Q: What does PET-MAD-S 1.6 (machine-learned potential) give for Li2CdSiS3Te (Cm)?
A: The volume is 22.7 Å³ per atom.